Computed values

compound	system	theory	remark	min. Hirshfeld spin pop. per OH ligand	maximum Hirshfeld spin population on a single hydroxo ligand
gaseous ZrF(OH)3⁺	doublet, cation of: fluorotrihydroxozirconium	ωB97X-D3(BJ)	-	0.00	0.53
gaseous PtO(OH)2⁻	doublet, anion of: dihydroxooxoplatinum	ωB97X-D3(BJ)	-	0.02	0.03
gaseous Nb(NtBu)(OH)3⁺	doublet, cation of: (tert-butylimido)trihydroxoniobium	ωB97X-D3(BJ)	-	-0.01	0.04
gaseous InMe(OH)2⁻	doublet, anion of: dihydroxo(methyl)indium	ωB97X-D3(BJ)	-	0.07	0.08
gaseous TiCp(OH)3⁺	doublet, cation of: (cyclopentadienyl)trihydroxotitanium	ωB97X-D3(BJ)	-	0.00	0.05
gaseous AlMe(OH)2⁻	doublet, anion of: dihydroxo(methyl)aluminium	ωB97X-D3(BJ)	the ion is at best metastable	0.05	0.09